Calculated properties

When InOBr on CdI2 is calculated with r2SCAN+rVV10, the binding energy is 8.90 meV/Å², the spacing is 3.65 Å and the interface dipole is 0.00416 eV. When orthorhombic Ag₂O₃(110) deposited on TiO₂(110) (P4₂/mnm) is calculated with r2SCAN+rVV10, the work of separation is 0.849 J/m², the shortest distance across is 1.74 Å and the interface dipole is -0.621 eV. We ran r2SCAN+rVV10 with HSE06 band edges on a cubic CeO₂(111)/rhombohedral Bi₂Te₂Se(0001) heterostructure and found that its valence offset (film less substrate) is -1.99 eV and its conduction offset (film less substrate) is 1.19 eV. We ran r2SCAN+rVV10 on cubic Au(100) deposited on cubic BaSnO₃(100) (remark: this method failed a lab check: work of separation) and found that its work of separation is 1.17 J/m².